Computed values

| Crystal | Space group | Case | Functional | Remark | Result |
|---|---|---|---|---|---|
| Hf$_{0.75}$Zr$_{0.25}$O$_2$, orthorhombic Pbca, antipolar, V_O site fraction 1.56%, uncompensated | - | fully relaxed, single Hf$_{24}$Zr$_8$O$_{63}$ SQS | r2SCAN+rVV10 | not checked against measurements | shortest edge of the pseudocubic cell 5.002 Å; middle edge of the pseudocubic cell 5.047 Å; longest edge of the pseudocubic cell 5.230 Å |
| clean Rh(111) | - | surface Rh atom (bonded to H and 9 Rh, and to C of the adsorbate; 0.2 Å above the adsorbate-free surface's top heavy atom) beside reacted HCOOH (split into CHO2 (on Rh) and H (on Rh)), θ = 1.01 nm⁻² | PBEsol ΔSCF on r2SCAN+rVV10 geometries | other products may be lower | core-level Rh 3d5/2 binding energy (from the Fermi level, calibrated to one measured line) 307.27 eV; core-level Rh 3d5/2 binding-energy shift (relative to the substrate's own line) 0.05 eV |
| a 2-atom W cluster on bare β-Si3N4(0001) | - | unreacted with the surface | rev-vdW-DF2 | the same calculation in r2SCAN+rVV10 missed its lab check; an atom lies within the surface; rests on an intact structure that is metastable against reacting with the surface; the surface is metastable, as it has a lower form; the flat form isn't level | energy of the heaped or upright form less the flat-lying form -0.22 eV |
| the aqueous equilibrium [MoO2(HPO4)(OH)(H2O)2]⁻ + H3PO4 ⇌ [MoO2(H2PO4)2(OH)(H2O)]⁻ + H2O | - | ligand, in any protonation state: phosphate | LC-ωPBE-D3(BJ)/SMD//B3LYP-D4 with no outer waters | not checked against measurements, and ωB97M-V/SMD's mean absolute error on binding constants is 8.1 log units | log10 of the equilibrium constant at 25 °C 6.5 |
| gas-phase reaction CrO2Cl2 + NH3 → CrO2Cl(NH2) + HCl | - | - | r2SCAN-D4//PBE0-D3(BJ) | not checked against measurements; the barrier from the reactants' complex may be much higher | activation enthalpy at 298 K (one step, from separated reactants) 62.2 kJ/mol |
| Y$_2$Al | #62 | r2SCAN cell and atomic positions, with c > a > b | HSE06 + Boltzmann transport with a constant mean free path | not checked against measurements | transverse orbital magnetoresistance Δρ/ρ (averaged over three axes, with field times mean free path at 100 T nm) 1.5 %; transverse orbital magnetoresistance Δρ/ρ (averaged over three axes, with field times mean free path at 1000 T nm) 42 %; longitudinal orbital magnetoresistance Δρ/ρ (averaged over three axes, with field times mean free path at 100 T nm) 0.53 %; longitudinal orbital magnetoresistance Δρ/ρ (averaged over three axes, with field times mean free path at 1000 T nm) 8.3 % |
| wurtzite AlN alloyed with La at 8.33% of the cation sites | - | (0001) thin film, +3% epitaxial strain, one Al$_{44}$La$_4$N$_{48}$ SQS supercell, lowest unconstrained path found for ferroelectric switching of 48 f.u. | r2SCAN+rVV10 | not checked against measurements | switching barrier 55.5 meV per formula unit |
| clean (100)-oriented TiN surface | - | surface Ti atom (bonded to 5 N, and to F of the adsorbate; 0.1 Å below the adsorbate-free surface's top heavy atom; one of 4 alike) beside intact adsorbed HfF4, θ = 0.86 nm⁻² | r2SCAN ΔSCF on r2SCAN+rVV10 geometries | its lab check passed, but had no case like this; its calibration, in a metal, may not carry over | core-level Ti 2p3/2 binding energy (from the Fermi level, calibrated to one measured line) 454.80 eV |
| Si(111) terminated with one H per outermost Si atom | - | etch step (*Si)Ge(OH)3 → *Si(OH) + Ge(OH)2(g) (Ge(OH)2 leaving), 1.15 nm² supercell | RPBE//r2SCAN+rVV10 | not checked against measurements | reaction energy (to the adsorbed products, before desorption) -0.23 eV |
| neutral H atom interacting with a neutral Co atom in vacuum | - | lowest-lying state found, central collision (b = 0), energy in the centre-of-mass frame | scalar-relativistic PBE0 | not checked against measurements | distance of closest approach (at 1 eV) 1.033 Å; distance of closest approach (at 3 eV) 0.953 Å; distance of closest approach (at 10 eV) 0.789 Å; distance of closest approach (at 30 eV) 0.608 Å; distance of closest approach (at 100 eV) 0.4223 Å; distance of closest approach (at 300 eV) 0.2817 Å |
| polar orthorhombic (Pca21) HfO2 with Al on 3.12% of the cation sites and Nb on 3.12% of the cation sites | - | stress-free, one quasi-random Hf30AlNbO64 cell, uniform polarization reversal with the polar and spacer layers swapping roles | PBEsol | the same calculation in r2SCAN+rVV10 missed its lab check; real films switch at far lower fields | intrinsic coercive field from the path's steepest slope (forward) 12.6 MV/cm; intrinsic coercive field from the path's steepest slope (backward) 12.4 MV/cm |
| amorphous oxide with a metal composition of In:Ga:Zn = 1:4:1 | - | O atom (bonded to 1 In and 2 Ga; 3.85 Å from the defect) at interstitial H (charge -1; as H on metal; nearest metals Ga at 1.6 Å, Zn at 2.5 Å, Ga at 2.7 Å, In at 2.9 Å and In at 3.3 Å) | r2SCAN | not checked against measurements; a learned potential made the glass; usually not the lowest form at this charge; without the cell's charged background, about 0.2 eV higher per unit of positive charge; with the core hole its sign may differ | initial-state O 1s binding-energy shift (relative to its element's mean in the defect-free film) 0.22 eV; initial-state O 1s binding-energy shift (relative to the same atom without the defect) 0.02 eV |
| gaseous IrI(CO)2 | - | name: dicarbonyliodoiridium | binary-encounter-Bethe (BEB) theory on Hartree-Fock orbitals with an ωB97M-V threshold | not checked against measurements; Hartree-Fock's electronic state may differ from DFT's | electron-impact ionization rate coefficient (Maxwellian electrons, kT = 2 eV) 5.4e-16 m³/s; electron-impact ionization rate coefficient (Maxwellian electrons, kT = 3 eV) 3.9e-15 m³/s; electron-impact ionization rate coefficient (Maxwellian electrons, kT = 5 eV) 2.3e-14 m³/s; electron-impact ionization rate coefficient (Maxwellian electrons, kT = 10 eV) 1.1e-13 m³/s |
| the aqueous oxidation of the Ge-S bond of GeH2(OH)-SGeH3 (a cluster model of GeS2) by Br2 | - | 3 further explicit waters, etchant at 1 mol/L, multistep oxidation | PBE0-D3(BJ)/SMD//B3LYP-D4 | this method missed its lab check | Gibbs energy of the reactant complex relative to the separated reactants (25 °C) 26.3 kJ/mol; Gibbs energy of the first intermediate relative to the separated reactants (with the bond whole, 25 °C) -5.5 kJ/mol; Gibbs energy of the second intermediate relative to the separated reactants (with the bond broken and a new group on the center, 25 °C) -31.6 kJ/mol; Gibbs energy of the third intermediate relative to the separated reactants (with the bond broken and a new group on the center, 25 °C) -31.2 kJ/mol; Gibbs energy of the product complex relative to the separated reactants (25 °C) -43.5 kJ/mol |
| Sn at the coincidence interface of Mo(110) with β-Si3N4(0001) | - | substituting on the most open Mo site, one solute atom per 1.05 nm², matched at 15:2 surface cells, rotated by 19.5°, Si3N4 strained by 3.6% and 1.5% | r2SCAN | not checked against measurements; an idealized interface, with no sites tried inside the Si3N4 | segregation energy from a substitutional site in bulk Mo (negative if bound) -1.11 eV |
| the reaction Al(N(CH3)2)2(EtCp)* → Al(N(CH3)2)(EtCp)* + N(CH3)2* on Al/Co-terminated CoAl(110) | - | - | r2SCAN+rVV10//rev-vdW-DF2 | this method puts whole depositions too far uphill; the slab's lower magnetic state isn't used | reaction energy (each species adsorbed separately) -0.03 eV |
| the aqueous cleavage of the Ge-O bond of GeF3-OGe(OH)3 (a cluster model of GeO2) by HF with H3O⁺ | - | 3 further explicit waters, etchant at 1 mol/L, its parts already together, associative path | r2SCAN-D4/SMD//B3LYP-D4 | this method missed its lab check; the change with temperature is unreliable | log10 of the Eyring rate per bond in s⁻¹ (80 °C, 1 mol/L of preassociated etchant) 6.9 |
| dipolar dissociation (DD) channel e⁻ + GeBr$_2$I → Br⁻ + [GeBrI]⁺ + e⁻ (gas phase) | - | - | ωB97M-V//ωB97X-D3(BJ) | not checked against measurements | thermochemical threshold energy at 0 K 7.52 eV |
| clean anatase-TiO$_2$(101) slab | - | surface Ti atom (bonded to 6 O; 1.4 Å below the surface's top heavy atom; one of 6 alike) | PBEsol ΔSCF on r2SCAN+rVV10 geometries | its calibration, in a metal, may not carry over; less sure for a transition metal in a compound | core-level Ti 2p3/2 binding energy (from the vacuum level, calibrated to one measured line) 463.06 eV |
| amorphous InGaZnO$_4$ generated with a cooling rate of 3 K/ps | - | O atom (bonded to 3 In and 1 Zn; 2.85 Å from the defect) at an O vacancy holding one H (charge +1; as H on metal; the missing O was bonded to 3 In; nearest metals In at 2.1 Å, In at 2.1 Å, In at 2.2 Å, Zn at 2.9 Å and Ga at 3.4 Å) | r2SCAN | not checked against measurements; a learned potential made the glass; without the cell's charged background, about 0.2 eV higher per unit of positive charge; with the core hole its sign may differ | initial-state O 1s binding-energy shift (relative to its element's mean in the defect-free film) 0.92 eV; initial-state O 1s binding-energy shift (relative to the same atom without the defect) 0.38 eV |
| an interstitial O2 molecule in amorphous In-Ga-Zn oxide (In:Ga:Zn = 1:3:6) | - | at a site beside a void where it rests at charge 0 as a triplet O2 molecule, with O bonded to no metal, and O bonded to no metal | r2SCAN | a learned potential made the glass; not checked against measurements, and a related check on crystals missed; one site in one model; includes a lasting rearrangement of the glass | transition level below conduction band (0/-2) 0.57 eV; transition level below conduction band (0/-1) 0.67 eV; transition level below conduction band (-1/-2) 0.48 eV |
| gaseous Zn(NiPr2)⁻ | - | singlet, anion of: (diisopropylamido)zinc | ωB97X-D3(BJ) | - | Hirshfeld charge on the Zn atom -0.32 e; Hirshfeld charge on the diisopropylamido ligand -0.68 e |
| gas-phase ion-pair formation e⁻ + TeCl(NHMe) → Te(NHMe)⁺ + Cl⁻ + e⁻ | - | - | ωB97M-V//ωB97X-D3(BJ) | not checked against measurements; a ground state's spin is unsure; spin-contaminated | thermochemical threshold energy at 0 K 6.95 eV |
| gas-phase reaction GaCl2(dmp) → GaCl2 + dmp | - | dmp: 3-dimethylaminopropyl | a collision-limit estimate on ωB97M-V//PBE0-D3(BJ) | not checked against measurements | log10 of an upper bound on the high-pressure rate constant in s⁻¹ (200 °C) -23.8; log10 of an upper bound on the high-pressure rate constant in s⁻¹ (300 °C) -15.9; log10 of an upper bound on the high-pressure rate constant in s⁻¹ (400 °C) -10.4 |
| gas-phase dissociative ionization e⁻ + Ru(CO)3(NCMe) → Ru(CO)2(NCMe)⁺ + CO + 2 e⁻ | - | NCMe: acetonitrile | PBE0-D3(BJ)//ωB97X-D3(BJ) | not checked against measurements | thermochemical threshold energy at 0 K 8.13 eV |
| clean (110)-oriented RuAl surface | - | O atom (bonded to C, and to Ru of the surface; O-C 1.24 Å, O-surface Ru 2.17 Å; one of 3 alike) of intact adsorbed W(CO)6, θ = 1.00 nm⁻² | r2SCAN+rVV10 | at best metastable, as a reacted form is lower | height above the adsorbate-free surface's top heavy atom 2.1 Å |
| bare hexagonal La2O3(0001) | - | reaction HfCl4 → HfCl3* + Cl* (dissociative adsorption), 1.20 nm² cell | r2SCAN+rVV10 | - | length of the new Hf-O bond in the product 1.86 Å; length of the new Cl-La bond in the product 3.17 Å |
| reaction (MeCp)* + O* → cyclo[C(CH2)CHCHCHCH]* + OH* on Pt(111) | - | - | optB88-vdW//rev-vdW-DF2 | the same calculation in rev-vdW-DF2 missed its lab check; the barrier may be too low, as DFT didn't follow the whole path | activation barrier from the separately adsorbed reactants 0.87 eV |
| interstitially dissolved O in the subsurface region of NiAl(110) terminated by Al and Ni | - | 1.4 O atoms/nm², lowest-energy site within 2.15 Å below the surface | rev-vdW-DF2 | - | vibrational frequency of O in the fixed host (lowest of three modes) 327 cm⁻¹; vibrational frequency of O in the fixed host (middle of three modes) 463 cm⁻¹; vibrational frequency of O in the fixed host (highest of three modes) 537 cm⁻¹ |
| reaction WCp2* → W(Cp)* + (Cp)* on W(110) | - | - | harmonic transition-state theory on r2SCAN+rVV10//rev-vdW-DF2 | the same calculation in rev-vdW-DF2 missed its lab check on barriers | log10 of the forward rate constant in s⁻¹ (200 °C) 1.9; log10 of the forward rate constant in s⁻¹ (300 °C) 3.9; log10 of the forward rate constant in s⁻¹ (400 °C) 5.3; log10 of the backward rate constant in s⁻¹ (300 °C, per site at unit coverages) 4.0 |
| amorphous HfO$_2$ surface bearing 6.7 OH groups per nm² | - | MoO2Cl2 adsorbed on a full inhibitor layer of 3-hexyne (bound by hexyne + H* → C6H11*; 2.5 per nm²), surface cell area 1.19 nm² | rev-vdW-DF2//r2SCAN+rVV10 | not checked against measurements; one patch of a glass that a learned potential made | molecular adsorption energy (negative if bound) -0.32 eV |
| amorphous SiO2 with 4.1 OH per nm² | - | reaction [C4H7O2]* + MoCl5 → Cl* + [C4H7O2]MoCl4 at a full inhibitor layer of butanoic acid (bound by nPrCOOH + OH* → C4H7O2* + H2O; 3.4 per nm²), less one molecule per cell,, 1.45 nm² cell, gas at 10 Pa | transition-state theory on r2SCAN+rVV10 | not checked against measurements; one patch of a glass that a learned potential made; the slab has a lower form; with estimated vibrations | log10 of the prefactor of the reaction from the adsorbed state in s⁻¹ (400 °C) 13.2; log10 of the rate constant of the reaction from the adsorbed state in s⁻¹ (400 °C) -1.4 |